Computed values

- dissociation of adsorbed HCOOH into adsorbed CHOH and O on (CH3)3CN-precovered Mo(110) (2.9 (CH3)3CN per nm²), surface cell area 1.75 nm²: optB88-vdW//rev-vdW-DF2 (remark: the same calculation in rev-vdW-DF2 missed its lab check on clean surfaces' barriers; any barrier to entering the layer is left out) transition-state energy referenced to the vapour-phase reactant -0.96 eV